{"compound": "In4Sb3Bi", "space_group": "P-4m2", "method": "PBE+D4", "volume [Å³/atom]": 36}
{"compound": "TaNbS5", "space_group": "I4mm", "method": "PBE", "volume [Å³/atom]": 34}